{"formula": "Ir", "sg": "Fm-3m", "case": "randomly placed Ag atoms on Ir sites, 5.8 per 100 lattice sites", "xc": "DFT (PBEsol)", "typical Ag–Ag NN distance [angstrom]": 3.45, "typical nearest-neighbor distance from Ag to Ir [angstrom]": 2.73, "typical Ir–Ir NN distance [angstrom]": 2.68}